Simulation summary

## antipolar orthorhombic Pbca ZrO₂ with a praseodymium cation fraction of 18.8% and a compensating oxygen-vacancy concentration of 4.69% of O sites, 0 GPa, Zr₂₆Pr₆O₆₁ quasirandom supercell, single configuration
r²SCAN results
remark: not checked against measurements
ΔE relative to the monoclinic phase: -0.4 meV per formula unit